{"formula": "Si(100)-(2×1):H with one H on each dimer atom", "case": "etch step (*Si)2SiCl2 + Cl2(g) → (*Si)SiCl3 + *SiCl (Cl2 breaking the Si-Si back bond; once the site has reacted with 1 HCl), in-plane supercell area: 1.18 nm2", "xc": "r2SCAN+rVV10", "length of the new Si-Cl bond in the product (shorter of two) [Å]": 2.06, "length of the new Si-Cl bond in the product (longer of two) [Å]": 2.14}